First-principles data

- AgCo in P-6m2: MACE-MPA-0 (machine-learned potential) bulk modulus 135 GPa
- SiC3 in P-4m2: MACE-MPA-0 (machine-learned potential) bulk modulus 213 GPa
- YAlScGaN4 in Cm: DFT (PBEsol) bulk modulus 91 GPa
- SnZrSr2O6 in P4/mmm: rigid-ion Morse (force field) bulk modulus 167 GPa